Simulation summary

With DFT-r2SCAN, we obtain for NbTa$_{2}$W$_{3}$ (P2/m) a mean distance between the niobium site and the 8 closest atoms of 2.790 angstrom.